First-principles data

Q: What does DFT-r2SCAN give for hexagonal Sc2O in No. 186?
A: The lowest optical phonon at the zone centre (negative if imaginary) is 35.84 cm⁻¹.

Task: estimate the DFT-PBEsol result for RuAl2 in Fddd (-1% biaxial strain in the (100) plane).
Answer: lowest optical phonon at the zone centre (negative if imaginary) 130.8 cm⁻¹

Task: estimate the MACE-MPA-0 (machine-learned potential) result for orthorhombic PbSi7C2Ge6 in No. 44.
Answer: lowest optical phonon at the zone centre (negative if imaginary) 36.14 cm⁻¹

Task: estimate the PET-MAD-S 1.6 (machine-learned potential) result for tetragonal MoGe2 (-3.6% uniaxial strain along [100]).
Answer: lowest optical phonon at the zone centre (negative if imaginary) 187.3 cm⁻¹

Q: What does PET-OMAD-S (machine-learned potential) give for monoclinic In2Ga2NAs3 in No. 8?
A: The lowest optical phonon at the zone centre (negative if imaginary) is 40.34 cm⁻¹.

Task: estimate the DFT (LDA) result for ZnP2 in P-3m1.
Answer: lowest optical phonon at the zone centre (negative if imaginary) 142.4 cm⁻¹

Q: What does DFT-r2SCAN give for cubic La6LuScO2 in No. 225 (+1% biaxial strain in the (001) plane)?
A: The lowest optical phonon at the zone centre (negative if imaginary) is 42.26 cm⁻¹.

Q: What does PET-MAD-S 1.6 (machine-learned potential) give for MgScTi in P3m1?
A: The lowest optical phonon at the zone centre (negative if imaginary) is 96.76 cm⁻¹.

Q: What does DFT-r2SCAN give for cubic SnGe5N8 in No. 216 (-0.8% biaxial strain in the (001) plane)?
A: The lowest optical phonon at the zone centre (negative if imaginary) is 152.9 cm⁻¹, the mean lattice thermal conductivity at 300 K is 33.63 W/(m K), the lattice thermal conductivity across the c axis at 300 K is 32.98 W/(m K), the lattice thermal conductivity along the c axis at 300 K is 34.92 W/(m K) and the mean lattice thermal conductivity at 300 K with a single isotope of each element is 35.40 W/(m K).

Task: estimate the PET-OMAD-S (machine-learned potential) result for tetragonal SrMgAg5 in No. 119 (+0.75% uniaxial strain along [001]).
Answer: lowest optical phonon at the zone centre (negative if imaginary) 62.77 cm⁻¹

Q: What does DFT-r2SCAN give for tetragonal Ag2ZnI4 in No. 82?
A: The lowest optical phonon at the zone centre (negative if imaginary) is 27.99 cm⁻¹, the mean electronic relative permittivity is 4.422, the long-wavelength refractive index (mean over directions) is 2.103 and the birefringence (extraordinary less ordinary index) is -0.024.

Task: estimate the HSE06+D3(BJ) result for SnPt2S4Se2 in P3m1 (+1.5% uniaxial strain along [1-100]).
Answer: lowest optical phonon at the zone centre (negative if imaginary) 31.79 cm⁻¹